Computed values

Crystal, Space group, Case, Theory, Quadrupole coupling constant e²qQ/h of ⁷⁵As [MHz], net unpaired spin inside the atomic Voronoi polyhedron [electrons]
zinc-blende GaAs, F-43m, "As on Ga's site next to a vacancy of Ga, charge -2, spin 1/2, about Cs symmetry, nucleus: As with 4 As at 2.50 to 2.58 Å, part of the defect, 2.58 Å from the atom with the most spin", r2SCAN on HSE06 geometries, -57.1, 0.070